DFT results

With r²SCAN, we obtain for Pu2Pt (space group Pnma) a volume per atom of 25 Å^3/atom. With r²SCAN, we obtain for Ti3Ga2N (space group P4132) a volume per atom of 13 Å^3/atom.